{"compound": "wurtzite-structure AlN containing 12.5 at.% calcium and 12.5 at.% germanium relative to total cations", "system": "zero stress, single Al36Ca6Ge6N48 SQS, homogeneous polarization switching via the nonpolar h-BN-like phase", "method": "LDA", "remark": "the same calculation in r2SCAN+rVV10 missed its lab check; real films switch at far lower fields", "Ec,int from the path's maximum slope, forward direction [MV/cm]": 29.8, "intrinsic switching field from the maximum slope of the energy path, backward [MV/cm]": 28.4}